DFT results

Within HSE06 on r2SCAN geometries, an O atom (bonded to 3 In and 1 Zn at 2.08 to 2.24 Å) in amorphous form of InGaZnO₄ (pristine, quenched model 1) (remark: such values missed their lab check; a learned potential made the glass) is found to have a ¹⁷O QCC (C_Q) of -2.00 MHz.